{"compound": "(101̄0) hexagonal SnAgLu surface", "space_group": "P6̄2m", "system": "outermost layer a half layer of SnAgLu, subsurface Ag", "method": "r2SCAN meta-GGA", "direction-averaged surface stress (tensile positive) [N/m]": 0.4}